Calculated properties

- am-Ga2O3, O atom (bonded to 3 Ga; 2.77 Å from the defect) at interstitial H (charge +1; as a hydroxyl; nearest metals Ga at 2.3 Å, Ga at 2.4 Å, Ga at 2.4 Å, Ga at 2.5 Å and Ga at 2.9 Å): r2SCAN (remark: not checked against measurements; a learned potential made the glass; without the cell's charged background, about 0.2 eV higher per unit of positive charge; with the core hole its sign may differ) initial-state O 1s binding-energy shift (relative to its element's mean in the defect-free film) 0.94 eV, initial-state O 1s binding-energy shift (relative to the same atom without the defect) 0.35 eV
- In-Ga-O in the amorphous phase (In:Ga at. ratio 2:1), O atom (bonded to 3 In; to 3 In and 1 Ga without the defect; 2.35 Å from the defect) at an O vacancy (charge +2; the missing O was bonded to 2 In and 1 Ga; nearest metals Ga at 2.0 Å, In at 2.2 Å, In at 2.6 Å, In at 3.0 Å and Ga at 3.4 Å): r2SCAN (remark: not checked against measurements; a learned potential made the glass; without the cell's charged background, about 0.2 eV higher per unit of positive charge; with the core hole its sign may differ) initial-state O 1s binding-energy shift (relative to its element's mean in the defect-free film) 0.05 eV, initial-state O 1s binding-energy shift (relative to the same atom without the defect) 0.23 eV
- amorphous In-Ga-Zn oxide (In:Ga:Zn = 1:4:1), O atom (bonded to 1 In and 2 Ga; 3.75 Å from the defect) at an O vacancy holding one H (charge -1; as H on metal; the missing O was bonded to 1 In, 1 Ga and 1 Zn; nearest metals Ga at 1.5 Å, In at 1.8 Å, Zn at 2.3 Å, In at 3.4 Å and Ga at 3.6 Å): r2SCAN (remark: not checked against measurements; a learned potential made the glass; metals trap two of the electrons, and in HSE06 such forms are almost never as stable as charge +1; without the cell's charged background, about 0.2 eV higher per unit of positive charge; with the core hole its sign may differ) initial-state O 1s binding-energy shift (relative to its element's mean in the defect-free film) 0.10 eV, initial-state O 1s binding-energy shift (relative to the same atom without the defect) -0.36 eV